Computed values

With PET-OMat-S (machine-learned potential), we obtain for tetragonal Cr12FeRu2 (I4/m, no. 87) a bulk elastic modulus of 217 GPa.
With PET-OMAD-S (machine-learned potential), we obtain for Pb10TeSSe8 (P-1) a bulk elastic modulus of 47 GPa.
Calculations on NbVB (I4/mmm) with PET-OMat-S (machine-learned potential) yield a bulk elastic modulus of 229 GPa.
Calculations on Sc2NiAg (P4/mmm) with DFT-PBEsol yield a bulk elastic modulus of 102 GPa.
With SevenNet-l3i5 (machine-learned potential), we obtain for cubic In6Al2PtO8 (Fm-3m, no. 225) a bulk elastic modulus of 127 GPa.
With DFT-PBEsol, we obtain for orthorhombic Ca3Ir2Zn3 (Cmcm, no. 63) a bulk elastic modulus of 60 GPa.
With DFT-PBEsol, we obtain for ScPtAgIn (F-43m) a bulk elastic modulus of 131 GPa.
Calculations on tetragonal Y4Co4InGa (P4/m, no. 83) with DFT (r2SCAN) (remark: doubtful: it relaxed to a cell whose proportions differ from the given one's by over 8%) yield a bulk elastic modulus of 72 GPa.
Calculations on monoclinic Cd5Hg7S12 (Pm, no. 6) with Stillinger-Weber (force field) yield a bulk elastic modulus of 65 GPa.
Calculations on monoclinic ZrTi2N3 (C2/m, no. 12) with MACE-MPA-0 (machine-learned potential) yield a bulk elastic modulus of 237 GPa.
Calculations on tetragonal Fe2CrCSn (P4/mmm, no. 123) with DFT-PBEsol yield a bulk elastic modulus of 198 GPa.
Calculations on Li2HgSnS3Te (Cm) with DFT-PBEsol yield a bulk elastic modulus of 36 GPa.
Calculations on monoclinic Al5GaP2As4 (C2, no. 5) with DFT (r2SCAN) yield a bulk elastic modulus of 93 GPa.
Calculations on orthorhombic Cs4Mg2SnSi (Amm2, no. 38) with DFT-PBEsol yield a bulk elastic modulus of 12 GPa.
Calculations on tetragonal Ru4IrNiAl4 (P4mm, no. 99) with DFT-PBEsol yield a bulk elastic modulus of 232 GPa.
Calculations on Pd4AuZn5 (P4/mmm) with DFT-PBEsol yield a bulk elastic modulus of 160 GPa.
With DFT-PBEsol, we obtain for monoclinic FeIr5 (Cm, no. 8) a bulk elastic modulus of 337 GPa.
Calculations on monoclinic Cu2In2Sb (C2/m, no. 12) with DFT-PBEsol yield a bulk elastic modulus of 68 GPa.
With rVV10, we obtain for trigonal In5Ga3Se6S2 (P3m1, no. 156) a bulk elastic modulus of 29 GPa.
With PET-OMat-S (machine-learned potential), we obtain for monoclinic Lu4PdAuCu2 (Pm, no. 6) a bulk elastic modulus of 86 GPa.
With DFT-PBEsol, we obtain for monoclinic La3NPSb (P21/m, no. 11) a bulk elastic modulus of 39 GPa.
Calculations on tetragonal TaNb2Mo13 (P4/mmm, no. 123) with DFT-PBEsol yield a bulk elastic modulus of 265 GPa.
Calculations on tetragonal PdNi4 (I4/mmm, no. 139) with DFT-PBEsol yield a bulk elastic modulus of 221 GPa.
Calculations on monoclinic Rh2BiPS2 (P21, no. 4) with MACE-MPA-0+D3(BJ) (machine-learned potential) yield a bulk elastic modulus of 148 GPa.
Calculations on Sb4TeSe5 (Cm) with BEEF-vdW yield a bulk elastic modulus of 16 GPa.
With PET-OMat-S (machine-learned potential), we obtain for hexagonal Ti4In3 (P63/m, no. 176) a bulk elastic modulus of 90 GPa.
Calculations on tetragonal YPd2Zn4 (P42/mnm, no. 136) with DFT-PBEsol yield a bulk elastic modulus of 114 GPa.
With DFT-PBEsol, we obtain for Mg4AgAu5InHg (P2/m) a bulk elastic modulus of 95 GPa.
Calculations on monoclinic Pd2Au6Al (C2/m, no. 12) with DFT-PBEsol yield a bulk elastic modulus of 174 GPa.
Calculations on monoclinic TlAsSe3 (P21, no. 4) with DFT-PBEsol yield a bulk elastic modulus of 20 GPa.
Calculations on monoclinic Zn2ZrTiSn2O10 (Cm, no. 8) with SevenNet-0 (machine-learned potential) yield a bulk elastic modulus of 141 GPa.
Calculations on monoclinic Sn3SiGe2N8 (Cm, no. 8) with DFT-PBEsol yield a bulk elastic modulus of 204 GPa.